rev-vdW-DF2 run on cyclic C(CH)CCHCHCH adsorbed on the Pt(111) surface finished: adsorbate net charge from Bader charge analysis = -0.14 e, ΔΦ (after minus before adsorption) at one adsorbate per 1.29 nm² = -0.79 eV, highest harmonic vibrational frequency of the adsorbate = 3127 cm^-1
r2SCAN+rVV10 run on SiH2(NMe2)2 adsorbed on bare cubic TaN(100), distorted, undissociated, 0.65 molecules/nm² (remark: the thin slab distorts; the surface is metastable, as it has a lower form) finished: Q_Bader(adsorbate), net = 0.19 e, work function shift upon adsorption = -0.60 eV
r2SCAN+rVV10 run on AlMe3 adsorbed on GaAs(100)-(2×2), ending in As-S pairs, undissociated, 0.78 molecules/nm² (remark: at best metastable, as a reacted form is lower in r2SCAN+rVV10) finished: Q_Bader(adsorbate), net = -0.01 e, vacuum level shift upon adsorption = 0.21 eV
rev-vdW-DF2 run on CHCO adsorbed on the Rh (211) facet finished: adsorbate net charge from Bader charge analysis = -0.61 e, ΔΦ (after minus before adsorption) at one adsorbate per 1.07 nm² = -0.03 eV, highest harmonic vibrational frequency of the adsorbate = 2956 cm^-1
r2SCAN+rVV10 run on TaCl5 adsorbed on Si(100)-(2×1), with one NH2 and one H on each dimer, and every NH2 on the same side of the row, coverage 0.85 per nm², intact finished: Q_Bader(adsorbate), net = -0.17 e, vacuum level shift upon adsorption = 0.88 eV
rev-vdW-DF2 run on MoO2F2* on H-precovered Mo(110), 10.7 H nm⁻², simulation cell of 1.12 nm² in the surface plane finished: adsorbate net charge from Bader charge analysis = -1.82 e, adsorbate-induced work function change = 0.68 eV, highest harmonic vibrational frequency of the adsorbate = 623 cm^-1
rev-vdW-DF2 run on SiH2SiH2 adsorbate on the Co/Si-terminated CoSi(100) slab with a pre-existing Si adlayer of 12.8 atoms nm⁻², simulation cell of 1.17 nm² in the surface plane (remark: the surface itself rearranges) finished: adsorbate net charge from Bader charge analysis = 0.05 e, adsorbate-induced work function change = 0.14 eV, highest harmonic vibrational frequency of the adsorbate = 2122 cm^-1
r2SCAN+rVV10 run on atomic Cl adsorbed on amorphous Si3N4 with 4.3 F and 4.3 NH per nm², surface coverage 0.86 /nm² (remark: one small patch, and a learned potential made the glass; the surface is metastable, as it has a lower form; a bond of the surface opens) finished: Q_Bader(adsorbate), net = -0.78 e, vacuum level shift upon adsorption = 0.28 eV, absolute value of the Hirshfeld magnetic moment on the adsorbate = 0.00 μB